DFT results

Task: estimate the MS1 result for W$_3$TaSe$_7$Te (P3m1, trigonal).
Answer: electronic density of states near the Fermi level (within about 0.4 eV) 0.256 states/eV per atom

Task: estimate the PET-OMAD-S (machine-learned potential) result for Li$_4$K$_4$Te$_3$Se (Pm, monoclinic).
Answer: bulk modulus 22 GPa